First-principles data

Cr$_2$CoRu [Pmmm] | DFT (r2SCAN) | spectral reflectance R(λ) at 450 nm 60 % | spectral reflectance R(λ) at 550 nm 60 % | spectral reflectance R(λ) at 633 nm 60 % | spectral reflectance R(λ) at 650 nm 60 %
Zr$_4$ZnGa [I422] | DFT (r2SCAN) | spectral reflectance R(λ) at 450 nm 59 % | spectral reflectance R(λ) at 550 nm 58 % | spectral reflectance R(λ) at 633 nm 56 % | spectral reflectance R(λ) at 650 nm 56 %
Ca$_3$Tl [Fm$\bar{3}$m] | DFT (r2SCAN) | spectral reflectance R(λ) at 450 nm 65 % | spectral reflectance R(λ) at 550 nm 64 % | spectral reflectance R(λ) at 633 nm 68 % | spectral reflectance R(λ) at 650 nm 67 %
YPd$_8$P$_2$ [C2/m] | DFT (r2SCAN) | spectral reflectance R(λ) at 450 nm 55 % | spectral reflectance R(λ) at 550 nm 57 % | spectral reflectance R(λ) at 633 nm 62 % | spectral reflectance R(λ) at 650 nm 62 %
Mg$_2$Rh$_5$GeP$_2$ [P4/mbm] | DFT (r2SCAN) | spectral reflectance R(λ) at 450 nm 46 % | spectral reflectance R(λ) at 550 nm 49 % | spectral reflectance R(λ) at 633 nm 53 % | spectral reflectance R(λ) at 650 nm 53 %
Ca$_2$AgIn [P4/mmm] | DFT (r2SCAN) | spectral reflectance R(λ) at 450 nm 49 % | spectral reflectance R(λ) at 550 nm 42 % | spectral reflectance R(λ) at 633 nm 57 % | spectral reflectance R(λ) at 650 nm 58 %
TbFe4Al9Si6 [#137] | DFT (r2SCAN) | spectral reflectance R(λ) at 450 nm 53 % | spectral reflectance R(λ) at 550 nm 55 % | spectral reflectance R(λ) at 633 nm 55 % | spectral reflectance R(λ) at 650 nm 54 %
Ta$_3$CrAl$_2$C$_2$ [P3m1] | DFT (r2SCAN) | spectral reflectance R(λ) at 450 nm 43 % | spectral reflectance R(λ) at 550 nm 47 % | spectral reflectance R(λ) at 633 nm 51 % | spectral reflectance R(λ) at 650 nm 52 %